DFT results

[r2SCAN ΔSCF] amorphous ternary oxide containing gallium and zinc in a mole ratio of 1 to 1, Zn atom (with a share of the trapped electrons; neighbours O at 1.99, 2.02 and 2.02 Å; nearest metal Ga at 2.62 Å; 1.97 Å from the defect) at an O vacancy holding one H (charge -1; as H on metal; the missing O was bonded to 1 Ga and 3 Zn; nearest metals Ga at 1.5 Å, Zn at 1.7 Å, Zn at 1.8 Å, Zn at 2.0 Å and Ga at 3.3 Å) (remark: not checked against measurements; a learned potential made the glass; metals trap two of the electrons, and in HSE06 such forms are almost never as stable as charge +1; without the cell's charged background, about 0.2 eV higher per unit of positive charge): Zn 2p binding energy relative to the average for zinc in the defect-free film = 0.31 eV
[rev-vdW-DF2 with spin-orbit coupling] double-layer α-In₂Se₃ with an AcBbA lower layer (4-fold side up) and a BcCaB upper layer (4-fold side down), with -2% biaxial strain applied, stacking notation starts at the bottom, capitals mark anions (remark: not checked against measurements; a layer's own planes slip at some shifts, so it may keep its form only by symmetry): VBM at Γ relative to the vacuum level above = -6.253 eV, VBM weight on layer 1 from the bottom = 0.00 %, VBM weight on layer 2 from the bottom = 100 %, conduction band minimum at Γ relative to the top vacuum level = -5.860 eV, fraction of the CBM state localized on layer 1 from the bottom = 49 %, fraction of the CBM state localized on layer 2 from the bottom = 51 %
[HSE06//r2SCAN+rVV10] AlN(10-10), with one NH2 on each top Al and one H on each top N, after adsorbing 4.3 HF per nm², 0.93 nm² cell: VBM of the upper half of the slab vs. vacuum = -5.83 eV, E_LUMO − E_vac for the upper half of the slab = -0.79 eV
[a collision-limit estimate on CCSD(T)//PBE0-D3(BJ)] the gas-phase reaction Hf(MeCp)Me3 → Hf(MeCp)Me2 + Me (remark: not checked against measurements): upper bound on log10(k∞/s⁻¹) at 200 °C = -17.4, upper bound on log10(k∞/s⁻¹) at 300 °C = -11.1, upper bound on log10(k∞/s⁻¹) at 400 °C = -6.8
[B2GP-PLYP-D3(BJ)//ωB97X-D3(BJ)] gas-phase dissociative electron attachment e⁻ + YH(vinyl)2 → YH(vinyl)⁻ + C2H3 (remark: not checked against measurements): E_th (thermochemical, 0 K) = 2.80 eV
[r2SCAN+rVV10//rev-vdW-DF2] dissociation of adsorbed RhI₃ into adsorbed RhI₂ and I on the Al/Rh-terminated RhAl(110) surface (remark: this method puts whole depositions too far uphill): reaction energy for separately adsorbed reactants and products = -0.27 eV
[HSE06] SiO2 on Si0.5Ge0.5(001) strained to Si, Ge atom (bonded to 1 B at 2.07 Å, 2 Si at 2.43 to 2.44 Å and 1 Ge at 2.44 Å; bonded to the added B; 2.0 Å into the Si0.5Ge0.5 from the interface) at a Si dangling bond (backed by two Si and one Ge, a centre of the Pb family) with B in place of the Si (charge -1; spin moment 1 μB; 1.1 Å into the Si0.5Ge0.5 from the interface) in a stack (remark: one small model of the interface; the alloy is an ordered stand-in): IAO partial charge on Ge in the ground state = 0.04 e
[RPBE//r2SCAN+rVV10] hydroxylated hexagonal La₂O₃(0001) surface with 10.0 OH/nm², reaction O-H* + MoO2Cl2 → O-MoO2Cl* + HCl (first ligand exchange), periodic surface cell, 1.20 nm² (remark: not checked against measurements; a more strongly bound state lies off this path; other bonds change too): pre-reaction adsorption energy, negative when bound = -1.17 eV
[transition-state theory on rev-vdW-DF2//r2SCAN+rVV10] Si(100)-(2×1):H with one H per dimer atom, reaction Si-H* + aniline → Si-NHPh* + H2, surface cell area 1.18 nm², p = 10 Pa (remark: this method missed its lab check on sticking probabilities; a lower path may exist; with estimated vibrations): log10 of the site-normalized net reaction rate in s⁻¹ at 150 °C, with competing channels neglected = -16.3, log10 of the site-normalized net reaction rate in s⁻¹ at 250 °C, with competing channels neglected = -13.4, log10 of the site-normalized net reaction rate in s⁻¹ at 350 °C, with competing channels neglected = -11.3, log10 of the site-normalized net reaction rate in s⁻¹ at 450 °C, with competing channels neglected = -9.8
[B2GP-PLYP-D3(BJ)//ωB97X-D3(BJ)] gas-phase EI fragmentation pathway MoSF₄ + e⁻ → MoSF₃ + F⁺ + 2e⁻ (remark: not checked against measurements): E_th (thermochemical, 0 K) = 21.96 eV
[ωB97M-V//ωB97X-D3(BJ)] the gas-phase dissociation 1,3-C4F6⁺ → CF2CFCCF2 + F⁺, parent molecule: hexafluoro-1,3-butadiene (remark: not checked against measurements): dissociation energy at 0 K = 13.10 eV
[CCSD(T)//ωB97X-D3(BJ)] gas-phase dipolar dissociation e⁻ + GaH₃(AsH₃) → GaH₃⁻ + AsH₃⁺ + e⁻ (remark: not checked against measurements): E_th (thermochemical, 0 K) = 9.75 eV
[r2SCAN+rVV10//rev-vdW-DF2] dissociation of adsorbed W(C₆H₆)₂ into adsorbed W(C₆H₆) and C₆H₆ on the Si-terminated (112) surface of tetragonal WSi₂ (remark: this method puts whole depositions too far uphill): reaction energy for separately adsorbed reactants and products = -3.83 eV
[one-shot HSE06 on r2SCAN+rVV10 orbitals and geometries] freestanding (010)-oriented HfO₂ thin film 6 cation layers thick, cut from the ferroelectric orthorhombic Pca2_1 phase, c-axis polarization, substitution of 2 F for one O on both sides of the slab (2 per side, cell area 26 Å²) (remark: not checked against measurements; the k-mesh can miss a band edge): ionisation potential averaged over the two faces = 8.31 eV, χ (mean of both faces) = 2.29 eV, calculated bandgap energy (counting any surface states) = 6.02 eV
[HSE06 on r2SCAN geometries] amorphous InGaZnO4 of low density (5.53 g/cm³), In atom (bonded to 4 O; to 6 O without the defect; 2.31 Å from the defect) at an O vacancy holding one H (charge -1; as H on metal; the missing O was bonded to 3 In and 1 Ga; nearest metals Zn at 1.4 Å, In at 1.8 Å, In at 2.3 Å, Ga at 3.0 Å and Ga at 3.5 Å) (remark: such values missed their lab check, which had only other elements; a learned potential made the glass; metals trap two of the electrons, and in HSE06 such forms are almost never as stable as charge +1; includes a lasting rearrangement of the glass): ¹¹⁵In quadrupolar coupling constant C_Q = -187 MHz
[r2SCAN+rVV10//rev-vdW-DF2] surface-bound CHC on the mixed Ru/Si-terminated (110) plane of RuSi with the CsCl crystal structure, cell cross-section 0.97 nm^2 (remark: not checked against measurements): E_f per adsorbate at 1.0 nm⁻² (average, referenced to CH₄(g) and H₂(g)) = 3.53 eV, E_f per adsorbate at 2.1 nm⁻² (average, referenced to CH₄(g) and H₂(g)) = 3.47 eV, E_f per adsorbate at 4.1 nm⁻² (average, referenced to CH₄(g) and H₂(g)) = 3.43 eV, E_f per adsorbate at 5.1 nm⁻² (average, referenced to CH₄(g) and H₂(g)) = 3.58 eV, E_f per adsorbate at 6.2 nm⁻² (average, referenced to CH₄(g) and H₂(g)) = 3.76 eV, E_f per adsorbate at 7.2 nm⁻² (average, referenced to CH₄(g) and H₂(g)) = 3.93 eV
[ωB97M-V/SMD//B3LYP-D4] OH⁻ attack on a SiH(GeH₃)F-GeH₃ cluster representing SiGe with Si–Ge bond rupture in aqueous medium, 3 additional explicit water molecules, 1 M etchant, associative pathway, not the lowest path found (remark: this method missed its lab check; rough, as a constrained structure stands in for a saddle; ωB97M-V's barriers for Ge and SiGe are far above those from measured etch rates): ΔG‡ at 25 °C (maximum rise in G from the reactants or any prior minimum) = 42.7 kJ mol⁻¹
[HSE06] a Ga dangling bond (backed by three N) near the interface of Al2O3 on Al0.25Ga0.75N(0001), 0.9 Å into the Al0.25Ga0.75N from interface 1, the Ga face, (0001), of Al0.25Ga0.75N against Al2O3, total charge 0, reaction: Ga-H + H2O → Ga-OH + H2 (remark: one path at one site in one model; not checked against measurements): forward activation energy = 0.82 eV
[RPBE on r2SCAN geometries] Ru (space group No. 194), Be on Ru's site at the I2 stacking fault on (0001) (remark: not checked against measurements): ΔE_seg (site adjacent to the fault plane, nearest position, negative = segregation favored) = -0.193 eV
[r2SCAN] ZrSi2 (space group Cmcm), interstitial Zr (remark: not checked against measurements; a lower path may exist): pressure derivative of the migration enthalpy, ∂H_m/∂p, for hops along b = 11.1 Å3, Vineyard attempt frequency along b = 13 THz, magnitude of the imaginary frequency at the saddle point along b = 2.7 THz
[r2SCAN+rVV10] RuO₄ on hydroxylated monoclinic ZrO₂(1̄11) with 4.5 bridging OH per nm², associative (non-dissociative) adsorption at 0.75 nm⁻² (remark: not checked against measurements; a bond of the surface opens): adsorption energy E_ads (negative = exothermic) = -1.44 eV
[r2SCAN + T-matrix and Boltzmann transport] zinc blende BP, Mg substitutional on B, 1E20 defects/cc, defect charge -1, free-carrier scattering off (remark: this method missed its lab check on dopants that give free carriers): κ_lat at room temperature with the defects modeled as pure mass disorder = 392 W/m-K, LTC at room temperature with the defect modelled solely by changes in interatomic force constants = 178 W/m-K
[r2SCAN] amorphous In-Ga-Zn oxide (In:Ga:Zn = 2:1:1), O atom (bonded to 2 In and 1 Ga; 2.66 Å from the defect) at interstitial H (charge +1; as a hydroxyl; nearest metals In at 2.6 Å, In at 2.7 Å, In at 2.7 Å, Zn at 2.8 Å and Ga at 3.2 Å) (remark: not checked against measurements; a learned potential made the glass; without the cell's charged background, about 0.2 eV higher per unit of positive charge; with the core hole its sign may differ): initial-state contribution to the O 1s binding energy shift from the average over O atoms in the defect-free film = -0.04 eV, O 1s binding energy shift in the initial-state approximation, relative to the same atom without the defect = 0.26 eV
[rev-vdW-DF2//r2SCAN+rVV10] MgCl2(10-14), reaction Mg(CH3)* + Cl* → Mg vacancy + MgCl(CH3)(g) at a top Mg atom (originally bonded to 5 Cl), 1.56 nm² cell (remark: not checked against measurements): energy change on desorption of the etch product = 2.45 eV
[rev-vdW-DF2] CH₂C(O)CHC(CH₂)O* + O* → CH₂C(O)CHC(CH)O* + OH* on Rh(211) (remark: not checked against measurements): reaction energy for separately adsorbed reactants and products = -0.19 eV
[CCSD(T)//ωB97X-D3(BJ)] the gas-phase dissociative electron attachment e⁻ + ZnHCl → ZnH⁻ + Cl (remark: not checked against measurements): E_th (thermochemical, 0 K) = 3.85 eV
[PBE0-D3(BJ)/SMD//B3LYP-D4] aqueous reaction HOOCCOOH + Si(OH)3(OAl(OH)2(H2O)) → Al(OH)2(OC(O)(C(O)(OH)))(H2O) + Si(OH)4, 1 M undissociated species in pure water, implicit solvent only (remark: checked against only a few measurements): ΔG at 25 °C = -7.6 kJ mol⁻¹
[r2SCAN] ZrO₂ (Pca2₁) doped with Ge at 6.25% of the cation sublattice, +1% biaxially strained (111) film, disorder represented by a single Zr₃₀Ge₂O₆₄ SQS, concerted polarization flip along the tetragonal pathway (remark: not checked against measurements): ferroelectric switching barrier = 18.1 meV per formula unit, reaction energy of polarization switching, E_final − E_initial, without dopant rearrangement = 14.0 meV per formula unit, spontaneous polarization P_s (half the switched charge along c) = 37.5 μC cm⁻²
[LAK on r2SCAN geometries] a-InGaZnO (In:Ga:Zn = 4:1:1), Zn atom (bonded to 4 O at 1.87 to 2.19 Å), melt-quench model no. 1, without defects (remark: such values missed their lab check; a learned potential made the glass): ⁶⁷Zn quadrupole coupling constant (C_Q) = 29.8 MHz
[r2SCAN] Zr-doped o-HfO₂ (Pca2₁) at 50% of the cation sites, with the dopants layered in successive adjacent cation planes perpendicular to a, homogeneous switching via polar/spacer layer exchange, stress-free Hf₁₆Zr₁₆O₆₄ cell (remark: not checked against measurements): reaction energy of polarization switching, E_final − E_initial, without dopant rearrangement = 0.0 meV per formula unit, spontaneous polarization P_s (half the switched charge along c) = 52.1 μC cm⁻²
[PBEsol] tetragonal (P42/nmc) ZrO2 with uncompensated vacancies on 3.12% of the O sites, clamped to the polar phase's (111) plane at 0% biaxial strain, in its own lowest orientation, Zr32O62 cell (remark: the same calculation in r2SCAN+rVV10 missed its lab check): mean static dielectric constant at fixed strain = 51.4, out-of-plane static dielectric constant (constant strain, fourfold axis ~55° from the surface normal) = 53.6, lowest principal static dielectric constant at constant strain = 19.9, middle eigenvalue of the static dielectric tensor at fixed strain = 62.0, highest principal static relative permittivity at constant strain = 72.3
[PBEsol on HSE06+D3(BJ) geometries] amorphous HfO₂/monolayer MoS₂ stack, mean line of the regular Hf atoms inside the amorphous HfO2 in a stack (remark: one small model of the interface; the frozen core made Hf's shifts 21% too large in test molecules): std. dev. over atoms of the initial-state Hf 4f BE shift = 0.25 eV